Calculated properties

Cd1 Cu3 Mg1 Si1 (P63mc) by HSE06 (remark: doubtful: it includes the strain energy of another functional's geometry) → alloy formation enthalpy from the P63/mmc parent compounds Mg2Cu3Si and Cd2Cu3Si -11.18 meV per atom
Mg3CdCu6Si2 (P3m1) by HSE06 (remark: doubtful: it includes the strain energy of another functional's geometry) → alloy formation enthalpy from the P63/mmc parent compounds Mg2Cu3Si and Cd2Cu3Si -5.293 meV per atom